Al3Ga3N5As in P3m1, neutral Ga vacancy (VGa) (site 2 of 3), 48-site supercell, all Δμ = 0 relative to the elemental phases by DFT-r2SCAN → formation energy 2.02 eV
TiYO3 in R3c by DFT (LDA) → electronic DOS in a window of about ±0.4 eV centered on the Fermi energy 0.493 states/eV per atom, spin polarization P close to the Fermi level 36.69 %, maximum local spin moment 0.653 Bohr magnetons [experiment: TiYO3 (Pnma): ordered moment 0.77 μB (powder, for Ti, low temperature, neutron diffraction)]
AlNi5Se2 in I4/mmm, free-standing 2D crystal, 1 layer thick by DFT (LDA) → electronic DOS in a window of about ±0.2 eV centered on the Fermi energy 0.459 states/eV per atom
Pd2SrSb2 (100) surface in P4/nmm, film thickness 11.6 Å by HSEsol (remark: doubtful: it includes the strain energy of another functional's geometry) → surface energy σ 0.83 J/m²
AgYbGe in P-62m by WC → electronic DOS in a window of about ±0.4 eV centered on the Fermi energy 4.243 states/eV per atom
Co2PrSi2 in I4/mmm by DFT-r2SCAN → electronic DOS in a window of about ±0.2 eV centered on the Fermi energy 0.845 states/eV per atom, spin polarization P close to the Fermi level 51.95 %, maximum local spin moment 1.843 Bohr magnetons
AlZrSr2O6 in I4/mmm, substitutional S impurity at the O site (SO), 1-in-18 replacement by DFT-HSE06 → electronic DOS in a window of about ±0.4 eV centered on the Fermi energy 0.349 states/eV per atom
PtZrSe4 in C2/m, substitutional I impurity at the Se site (ISe) (next to 3 Pt), 1-in-24 replacement by rVV10 → energy of substitution 0.27 eV